Simulation summary

## GaLiO₂ (space group Fd3̄m)
DFT (r2SCAN) results
ΔH_f: -2.18 eV/atom

## KLaO₃Pt (space group Pmmn)
DFT (r2SCAN) results
crystal density: 7.16 g/cm³
ΔE vs. competing phases: 179 meV/atom
atomisation energy per atom: 5.17 eV/atom

## As₇Ga₂La₆ (space group R3̄), spin-unpolarized
DFT (r2SCAN) results
crystal density: 5.99 g/cm³
atomisation energy per atom: 4.79 eV/atom
DOS at E_F: 0.18 per eV per atom

## AlBeMn₃Si₄ (space group Fdd2)
DFT (PBE) results
crystal density: 5.12 g/cm³
ΔE vs. competing phases: 6 meV/atom
atomisation energy per atom: 4.49 eV/atom